Simulation summary

crystal & case & method & calculated minimum direct band gap [eV] \\
\hline
Rb2CaH4 & (001) film, about 15 Å thick & WC & 3.049 \\